Simulation summary

## Mg6Al2ScGaO12 (Pm)
r²SCAN results
remark: doubtful: it includes the strain energy of another functional's geometry
mixing enthalpy with respect to R3m Mg3AlGaO6 and R3m Mg3AlScO6: -3.850 meV per atom